Computed values

HSE06 predicts that orthorhombic ordered Sn<sub>0.5</sub>Si<sub>0.5</sub>O<sub>2</sub> (space group F222) has a computed band gap of 4.26 eV.

PBEsol predicts that monoclinic ordered Y<sub>3</sub>Sc<sub>0.5</sub>Al<sub>0.5</sub>N<sub>4</sub> (space group P2/m) (+1.5% uniaxial strain along [100]) has a volume of 13.3 Å³/atom.